Within PBE, Ta2TiC3 (Immm) is found to have a mean atomic volume of 11 Å3/atom.